Task: estimate the scalar-relativistic Hartree-Fock result for an isolated pair of neutral Se and W atoms (lowest electronic state found, classical scattering by the repulsive part of the potential, by centre-of-mass energy) (remark: not checked against measurements).
Answer: σ_MT(E = 100 eV) 4.93 Å², σ_MT(E = 300 eV) 3.11 Å², σ_MT(E = 1000 eV) 1.73 Å² and σ_MT(E = 3000 eV) 0.968 Å²

Task: estimate the a collision-limit estimate on r2SCAN-D4//PBE0-D3(BJ) result for the gas-phase reaction Si(SiCl3)(OMe)3 → Si(OMe)3 + SiCl3 (remark: not checked against measurements).
Answer: maximum possible log10 k∞ at 200 °C, k∞ in s⁻¹ -14.9, maximum possible log10 k∞ at 300 °C, k∞ in s⁻¹ -8.8 and maximum possible log10 k∞ at 400 °C, k∞ in s⁻¹ -4.5

Q: What does DFT-r2SCAN give for an O atom (bonded to 1 Ga and 3 Zn; 3.63 Å from the defect) at an O vacancy holding one H (charge -1; as H on metal; the missing O was bonded to 2 In and 1 Ga; nearest metals Zn at 1.7 Å, In at 2.0 Å, In at 2.5 Å, Zn at 3.0 Å and Ga at 3.5 Å) in non-crystalline InGaZnO₄ formed by cooling at 270 kelvin per picosecond (remark: not checked against measurements; a learned potential made the glass; it may ionize in a larger cell; metals trap two of the electrons, and in HSE06 such forms are almost never as stable as charge +1; without the cell's charged background, about 0.2 eV higher per unit of positive charge; with the core hole its sign may differ)?
A: The ΔE_B(O 1s, initial state) with respect to the pristine-film O average is 0.69 eV and the initial-state ΔBE(O 1s) vs. the same atom without the defect is 0.41 eV.

Q: What does r2SCAN+rVV10 give for SiMe4 adsorbed on bare β-Ga2O3(010) (intact molecule, surface coverage 0.73 nm^-2) (remark: the surface is metastable, as it has a lower form)?
A: The slab deformation energy is 0.14 eV, the E(adsorbate in adsorbed geometry) − E(relaxed free adsorbate) is 0.23 eV, the adsorbate-surface interaction energy relative to the deformed fragments is -1.27 eV and the nonlocal vdW term of the adsorption energy is -0.39 eV.

Q: What does r2SCAN-D4//ωB97X-D3(BJ) give for gaseous CdI (name: cadmium monoiodide) (remark: not checked against measurements)?
A: The vertical IP is 8.24 eV, the adiabatic ionization potential is 8.24 eV and the electron affinity (adiabatic) is 2.34 eV.

Q: What does rev-vdW-DF2 on r2SCAN+rVV10 geometries give for the reaction Si-C + H2O → Si-OH + H-C of one molecule with one Si-C bond in amorphous Si₂₈B₂₄N₅₄C₈H₁₀ cell representing SiBCN with 8 at.% H (representative scissile bond of 1.9 Å, attacked Si center bearing 2 N and 2 C, departing C bearing 2 B and 2 Si, angled 95°, 115° and 130° from that bond) (remark: barely checked against measurements; the glass is a bond-switching model; other bonds change too; this glass's gap and easiest reactions may be those of defects; probably about 0.2 eV too low, to judge by coupled cluster on molecules; the attacked bond doesn't fully break)?
A: The E_TS (vs. free gas + empty glass) is 2.17 eV and the E_act with respect to the molecule's most favorable state next to the bond is 2.34 eV.

Q: What does DFT-HSE06 give for a Hf substitutional on C in 3C-SiC (remark: a charge may not be stable)?
A: The emission FWHM at 300 K for hole capture in charge state +1 is 0.41 eV.

Q: What does DD-RSH-CAM give for a Bi substitutional on Si in α-Si₃N₄ (#159) (substitutional on Wyckoff letter c (multiplicity 6), nitrogen coordination number 4, mean neighbour distance 1.74 Å) (remark: a further charge may be stable; the carriers may be the host's own; a charge may not be stable; this method missed its lab check)?
A: The lowest stable charge state is -5 e.

Q: What does one-shot HSE06 on r2SCAN+rVV10 orbitals and geometries give for a vacuum-separated HfO₂ (100) slab containing 6 cation planes and constructed from the antipolar orthorhombic structure (space group Pbca) (indexed in a 10.0 × 5.2 × 5.0 Å basis, double-sided H₂O adsorption, 2 per side per 26 Å² cell) (remark: not checked against measurements; sensitive to the arrangement of H; the k-mesh can miss a band edge)?
A: The electron affinity (EA) based on the bulk conduction band edge, averaged over the top and bottom surfaces is 1.96 eV.

Task: estimate the DFT-r2SCAN result for F on O's site in amorphous In-Zn oxide (In:Zn = 1:3) (charge +1, as a fluoride ion, with F bonded to Zn at 1.99 Å, Zn at 2.14 Å, In at 2.22 Å) (remark: a learned potential made the glass).
Answer: maximum harmonic wavenumber ν̃_max of the defect atoms, host held fixed 360 cm⁻¹ and atoms-in-molecules (AIM) charge on that fluorine atom -0.80 e

Q: What does PBE0-D3(BJ)//ωB97X-D3(BJ) give for the MnF₂ + O channel of gas-phase MnOF₂ dissociation (remark: not checked against measurements; the double hybrid and the other functionals disagree)?
A: The BDE at 0 K is 2.53 eV.

Q: What does r2SCAN+rVV10 give for a freestanding ZrO₂ membrane with (001) faces and 6 cation layers, derived from the polar oIII polymorph (Pca2_1) (biaxially strained by -3%, bare surfaces, polar axis [001], surface polarity assigned as cut) (remark: not checked against measurements; the film left that phase as it relaxed, and what it became depends on the search; the k-mesh can miss a band edge)?
A: The ionization potential of the positively poled surface is 7.78 eV, the ionization potential of the negatively polarized surface is 7.78 eV, the electron affinity of the positive polar surface is 3.71 eV, the depth of the conduction band minimum below the vacuum level of the negative polar face is 3.71 eV and the theoretical band gap (counting any surface states) is 4.07 eV.

Q: What does transition-state theory on ωB97M-V//r2SCAN+rVV10 with a CCSD(T) cluster correction give for the etch step (*Si)GeHF2 → *SiH + GeF2(g) (GeF2 leaving) on Si(111) with one H on each top Si atom (surface unit cell of 1.15 nm²) (remark: r2SCAN+rVV10 missed its lab check on barriers)?
A: The lg(k/s⁻¹) for passage over the barrier at 25 °C is -20.4, the lg(k/s⁻¹) for passage over the barrier at 250 °C is -6.1 and the lg(k/s⁻¹) for passage over the barrier at 600 °C is 1.5.

Task: estimate the ωB97M-V//ωB97X-D3(BJ) result for the dissociation of an isolated CBrI₃ molecule into CI₃ and Br⁻ upon capture of a free electron (remark: not checked against measurements).
Answer: 0 K thermochemical threshold energy -1.09 eV

Task: estimate the r2SCAN+rVV10 result for the etch step *Al + *OH + HF(g) → *Al-F + H2O(g) (HF turning OH into H2O) on AlN(101̄0) facet whose top Al atoms each carry one OH and whose top N atoms each carry one H (0.93 nm² supercell) (remark: the surface is metastable, as it has a lower form).
Answer: Al-F distance in the product between the atoms that were meant to bond 3.37 Å

Task: estimate the r2SCAN+rVV10//rev-vdW-DF2 result for OH adsorbed on the Al-terminated RuAl(100) surface pre-covered by 20.5 O nm⁻² (1.07 nm² surface supercell) (remark: the same calculation in rev-vdW-DF2 missed its lab check on clean surfaces; the surface itself rearranges; the layer rearranges into a higher form than its reference, and a lower one may exist; an adsorbed state may be short-lived; the layer has a lower arrangement that the search missed; may include a further rebuilding of the surface).
Answer: ΔE_form (ref. H₂O(g) and H₂(g)) -3.08 eV and adsorption energy penalty vs. the clean surface (positive = weaker binding) -1.73 eV

Task: estimate the DFT-PBEsol result for Hf₀.₅Zr₀.₅O₂ with the monoclinic P21/c structure and dual cation substitution by Ge (6.25%) and Ti (6.25%) (0 GPa, Hf₁₄Zr₁₄Ge₂Ti₂O₆₄ quasirandom supercell, single configuration) (remark: not checked against measurements).
Answer: ε_∞ (mean) 5.25

Q: What does r2SCAN+rVV10 with PBEsol's Born charges and ε∞ give for perovskite SrTiO3 with 1 La for Sr and 1 Al for Ti in 4 formula units (lowest arrangement found, (110) film at -2% biaxial strain, space group Pm, pseudocubic axes a ≤ b, single domain at 0 K and fixed strain) (remark: this method missed its lab check; for one orientation of the dopants; the cell is polar, so this may be a frozen ferroelectric's response; its symmetry isn't settled; omits the quantum motion that keeps real SrTiO3 non-polar)?
A: The mean zero-frequency dielectric permittivity ε(0) is 63.4, the static k value in the film thickness direction is 70.4, the static relative permittivity along the a axis is 74.9, the static dielectric constant along b is 74.9 and the static permittivity ε_c is 40.5.

Task: estimate the HSE06//r2SCAN+rVV10 result for the removal of one surface atom as SiF4(g) on restructured amorphous SiO₂ surface bearing free OH groups following uptake of 5.5 HF per nm² (surface unit cell of 1.45 nm²) (remark: not checked against measurements; a rebuilt layer, which a real surface needn't reach; an upper bound; one patch of a glass that a learned potential made).
Answer: lowest removal energy found among the sites, with any ligands supplied by the surface 0.40 eV

Q: What does optB88-vdW//rev-vdW-DF2 give for a (210)-oriented RuSi surface (#221) (outer planes as cut: Si/Ru/Si/Ru at depths of 0.0/0.7/1.3/2.0 Å) (remark: not checked against measurements)?
A: The surface energy σ (at mid-range chemical potentials) is 2.12 J/m².

Q: What does r2SCAN on r2SCAN+rVV10 geometries give for a surface Ti atom (bonded to 7 Si, and to Ga of the adsorbate; level with the adsorbate-free surface's top heavy atom) beside reacted GaEt3 (split into C4H10Ga (on Si and Ti) and C2H5 (on Si and Ti)) on bare TiSi₂ (001) substrate (C54 phase) (surface coverage 0.64 nm⁻²) (remark: the thin slab distorts; the surface is metastable, as it has a lower form; other products may be lower)?
A: The ground-state q_Bader(Ti) is 1.26 e and the Ti Bader charge (core-hole state, incl. hole charge) is 0.85 e.

Q: What does CCSD(T)//ωB97X-D3(BJ) give for vapor-phase SiF₂ insertion into a bond of AlH(CH₃)₂ producing Al(SiHF₂)(CH₃)₂?
A: The Δ_rH(298 K) is -118.9 kJ mol⁻¹.

Q: What does PBEsol on r2SCAN geometries give for substitutional Ti on the Ru site in amorphous Ru₃₇Ta₃₇N₂₆ (site average) (remark: not checked against measurements; a learned potential made the glass; only 1 site gave a value; sites were chosen for an easy hop of the host's atom)?
A: The hopping barrier to a neighbouring vacant Ru site is 0.63 eV.

Q: What does r2SCAN on HSE06 geometries give for a missing O atom in ordered Hf₀.₅Zr₀.₅O₂ (#7) (polar orthorhombic phase, Hf and Zr in alternate (001) planes, charge +1, spin 1/2, on the O site with 1 Hf and 2 Zr at a mean 2.11 Å, about C1 symmetry, nucleus: Hf with 6 O at 2.03 to 2.18 Å, 3.92 Å from the atom with the most spin)?
A: The Voronoi spin population of the atom is 0.175 electrons.

Q: What does HSE06 on r2SCAN geometries give for an O atom (bonded to 3 In; 3.03 Å from the defect) (the higher in coupling of 2 such) at an O vacancy (charge 0; the missing O was bonded to 4 In; nearest metals In at 1.6 Å, In at 1.8 Å, In at 2.2 Å, In at 2.5 Å and In at 3.6 Å) in amorphous In2O3 (remark: such values missed their lab check; a learned potential made the glass)?
A: The ¹⁷O NMR quadrupolar coupling parameter C_Q is 4.12 MHz.

Q: What does DFT-r2SCAN give for Ge solute atom at an Re lattice site near the I2 SF on (0001) of Re (#194) (remark: not checked against measurements; the reference site may not be converged)?
A: The ΔE_seg (site adjacent to the fault plane, nearest position, negative = segregation favored) is 0.286 eV and the segregation energy at the lowest-energy site near the fault (negative = bound) is 0.021 eV.

Task: estimate the DFT-r2SCAN result for ScPdZn (#63) (r²SCAN meta-GGA geometry, axes labelled b, c, a from longest to shortest).
Answer: ballistic conductance per unit area across the (001) plane 0.595 ×10¹⁵ S/m², ballistic conductance per unit area across the (100) plane 0.677 ×10¹⁵ S/m², ballistic conductance per unit area across the (010) plane 0.563 ×10¹⁵ S/m², ballistic conductance per unit area across the (110) plane 0.671 ×10¹⁵ S/m², ballistic conductance per unit area across the (101) plane 0.614 ×10¹⁵ S/m² and ballistic conductance per unit area across the (011) plane 0.563 ×10¹⁵ S/m²

Q: What does rev-vdW-DF2 give for atomic F adlayer on Si-terminated NbSi₂(101̄2) (1.53 nm² surface supercell) (remark: the surface itself rearranges)?
A: The work function at a coverage of 13.7 per nm² is 6.45 eV and the mean Bader charge per adsorbate at 13.7 per nm² is -0.84 e.

Q: What does DFT-PBEsol give for a Sb substitutional on Al in cubic AlP (neutral charge state) (remark: from a small supercell, whose images affect the defect strongly; the force constants are rough)?
A: The Sb–P bond-stretching stiffness for each of the 4 P atoms closest to Sb is 4.8 eV/Å².

Q: What does RPBE//rev-vdW-DF2 give for the reaction of adsorbed MoO₂Cl₂ with adsorbed BH₂ to form adsorbed MoO₂Cl and BH₂Cl on Mo(110) (remark: no saddle was found on the path)?
A: The barrier along the proposed path, relative to the separately adsorbed reactants is 0.97 eV.

Q: What does rev-vdW-DF2//r2SCAN+rVV10 give for trimethylamine adsorbed on clean Ru(0001) (1.01 nm² surface unit cell) (remark: this method missed its lab check on desorption)?
A: The molecular E_ads, negative for exothermic adsorption is -1.28 eV.

Q: What does r2SCAN ΔSCF on HSE06 geometries give for the mean line of the regular Ga atoms inside the Al0.25Ga0.75N in a stack of SiO₂ on the polar planes of Al₀.₂₅Ga₀.₇₅N (remark: one small model of the interface)?
A: The ΔE_B(Ga 2p) relative to GaCl₃(g) (solid from E_VBM of Al₀.₂₅Ga₀.₇₅N, gas from E_vac) is -10.67 eV.